- beta-Ga2O3, (Li_Ga + Cl_O) complex, charge 0, spin 1/2, on the Ga site with 4 O at a mean 1.84 Å and the O site with 3 Ga at a mean 1.91 Å, about C1 symmetry, nucleus: Ga with 4 O at 1.83 to 1.86 Å, 3.28 Å from the atom with the most spin: hybrid DFT (HSE06) (remark: the sign means little, as η is near 1) quadrupole coupling eQVzz/h of ⁶⁹Ga 17.9 MHz, field-gradient asymmetry η 0.90
- GaN, point defect Ta_Ga, charge +1, spin 1/2, about Cs symmetry, nucleus: Ga with 4 N at 1.93 to 1.97 Å, 3.19 Å from the atom with the most spin: r2SCAN on HSE06 geometries quadrupole coupling eQVzz/h of ⁶⁹Ga 11.9 MHz, net spin on the atom (in its Voronoi cell) 0.015 electrons